{"formula": "extra Ca atom in FSG dielectric (SiOF) (7% F)", "case": "energetically preferred site of each cell, arithmetic mean over cells", "xc": "r²SCAN", "remark": "not checked against measurements; the glass is a bond-switching model", "E(0/2+) - E_VBM [eV]": 4.01}
{"formula": "4H-SiC", "sg": "P63mc", "case": "fluorine–fluorine complex (F_i–F_C), 4H host, S = 1/2 center on the quasi-cubic carbon lattice site, net charge +1, near-C1 geometry", "xc": "PBEsol on HSE06 geometries", "remark": "probably depends on the cell's size", "spin population summed over all C atoms [electrons]": 0.24, "spin population summed over all F atoms [electrons]": 0.06, "spin population summed over all Si atoms [electrons]": 0.70}
{"formula": "gas-phase dissociative electron attachment e⁻ + AlMe2(OSiH3) → AlMe(OSiH3)⁻ + CH3", "xc": "ωB97M-V//ωB97X-D3(BJ)", "remark": "not checked against measurements", "thermodynamic energy threshold E_thr at 0 K [eV]": 2.30}
{"formula": "Mn + Co system (two neutral atoms in free space)", "case": "most stable electronic state found, plus sign indicates excess positive charge on the Co side", "xc": "scalar-relativistic r2SCAN", "dipole moment with the atoms 0.6 Å apart [D]": -0.40, "dipole moment with the atoms 0.7 Å apart [D]": -1.50, "dipole moment with the atoms 0.8 Å apart [D]": -1.62, "dipole moment with the atoms 0.9 Å apart [D]": -1.35, "dipole moment with the atoms 1 Å apart [D]": -0.18, "dipole moment with the atoms 1.1 Å apart [D]": -0.26}
{"formula": "amorphous In-Ga-O with In:Ga = 2:1", "case": "Ga atom (bonded to 5 O; 3.67 Å from the defect) at an O vacancy holding one H (charge +1; as H on metal; the missing O was bonded to 3 In and 1 Ga; nearest metals In at 2.1 Å, Ga at 2.1 Å, In at 2.4 Å, In at 2.6 Å and In at 3.3 Å)", "xc": "HSE06 on r2SCAN geometries", "remark": "such values missed their lab check; a learned potential made the glass", "C_Q (e²qQ/h) of ⁷¹Ga [MHz]": -14.5}
{"formula": "interstitial F in amorphous In-Ga oxide (In:Ga = 1:2)", "case": "at a site where it rests at charge -1 as a fluoride ion, with F bonded to Ga at 2.00 Å, In at 2.17 Å, Fermi level at the conduction band minimum, against ½F2", "xc": "r²SCAN", "remark": "a learned potential made the glass; not checked against measurements; one site in one model", "formation energy at charge -1 [eV]": -2.93}
{"formula": "the reaction Al(CH3CH(CH2)CH3)Cl* → Al(CH3CH(CH2)CH3)* + Cl* on Al/Co-terminated CoAl(110)", "xc": "harmonic transition-state theory on RPBE//rev-vdW-DF2", "log10 of the forward rate coefficient in s⁻¹ at 200 °C": 10.4, "log10 of the forward rate coefficient in s⁻¹ at 300 °C": 10.7, "log10 of the forward rate coefficient in s⁻¹ at 400 °C": 11.0, "log10 kb (s⁻¹ per site, unit coverages) at 300 °C": 8.9}
{"formula": "clean molybdenum (110) surface", "case": "reaction [C2H5O]* + Hf(NMe2)4 → NMe2* + [C2H5O]Hf(NMe2)3 (Hf(NMe2)4 = tetrakis(dimethylamido)hafnium) at a full inhibitor layer of ethanol (bound by EtOH → C2H5O* + ½ H2; 5.9 per nm²), less one molecule per cell,, 1.54 nm² supercell", "xc": "rev-vdW-DF2//r2SCAN+rVV10", "remark": "not checked against measurements; the reference layer relaxed to a lower form; the separated products may be too high", "ΔE_rxn (separated reactants → separated products) [eV]": 0.35}
{"formula": "the reaction Ti(NH2)Cl* → TiCl* + NH2* on N/Ti-terminated TiN(100)", "xc": "rev-vdW-DF2", "remark": "this method puts whole depositions too far uphill", "surface reaction energy ΔE, each adsorbate in its own cell [eV]": 1.97}
{"formula": "amorphous HfO2 with 6.7 OH per nm²", "case": "C atom (in C11H24HfN3; bonded to H, 2 C and Hf; one of 5 alike) of reacted HfCp(NMe2)3 (split into C9H17HfN2 (on O) and C2H7N (with H from the slab, with no bond to the surface)), coverage 0.84 per nm²", "xc": "r2SCAN on r2SCAN+rVV10 geometries", "remark": "one small patch, and a learned potential made the glass; other products may be lower", "Bader charge on C in the ground state [e]": -0.15, "Bader charge on C in the core-hole state, including the charge of the hole [e]": -1.28, "change in adsorbate Bader electron population from the ground state to the core-hole state (overestimates electron transfer)": 0.10, "initial-state C 1s CLS range over like atoms (max − min) [eV]": 0.09}
{"formula": "gaseous BuPO3H2", "case": "name: butylphosphonic acid", "xc": "ωB97M-V//ωB97X-D3(BJ)", "energy of the optimised, rearranged cation relative to the vertically ionised molecule [eV]": -2.06}
{"formula": "Si-O bond-breaking step in wet etching of low-k SiCOH (modeled by the Si(CH3)3-OSiH3 cluster) by NH3 in water", "case": "microsolvated by 3 extra waters, 1 mol/L etchant, associative route", "xc": "B3LYP-D4/C-PCM", "remark": "this method missed its lab check", "increase in Gibbs energy at 25 °C across the pair of points setting the barrier in ωB97M-V [kJ/mol]": 112.9}
{"formula": "Li + I system (two neutral atoms in free space)", "case": "lowest-energy electronic solution found, classical scattering integral over the repulsive part of the pair potential, Li impact on I at rest, energy as E_lab", "xc": "scalar-relativistic r2SCAN", "remark": "not checked against measurements", "nuclear stopping cross section per target atom at a projectile energy of 105 eV [eV Å²]": 24.3, "nuclear stopping cross section per target atom at a projectile energy of 316 eV [eV Å²]": 38.1, "nuclear stopping cross section per target atom at a projectile energy of 1055 eV [eV Å²]": 53.1, "nuclear stopping cross section per target atom at a projectile energy of 3164 eV [eV Å²]": 63.0}
{"formula": "hexagonal La2O3", "sg": "P-3m1", "case": "vacancy of O next to a vacancy of O, charge -3, spin 3/2, on the O site with 4 La at a mean 2.39 Å and the O site with 4 La at a mean 2.39 Å, about C2h symmetry, nucleus: La with 7 O at 2.37 to 2.78 Å, 3.8 Å from the atom with the most spin, mean of 2 alike", "xc": "DD-PBE0 on HSE06 geometries", "remark": "the ground state is unsure", "N↑ − N↓ in the atom's Voronoi cell [electrons]": -0.064}
{"formula": "gaseous MoCl(CO)⁺", "case": "quintet, cation of: carbonylchloromolybdenum", "xc": "ωB97X-D3(BJ)", "ZPE correction [eV]": 0.234}
{"formula": "interstitial oxygen in amorphous indium zinc oxide (In:Zn = 5:1)", "case": "averaged over sites, EF = CBM, ½O2 reference", "xc": "DD-PBE0", "remark": "a learned potential made the glass; not checked against measurements, and a related check on crystals missed", "formation energy at charge 0 [eV]": 0.67, "formation energy at charge -2 [eV]": -0.74}